First-principles data

Within MACE-MPA-0 (machine-learned potential), a sheet of TaMoSeS3 is found to have an enthalpy of mixing from the two-dimensional end members TaMoSe4 and TaMoS4 of the same structure type of -7.502 meV atom⁻¹.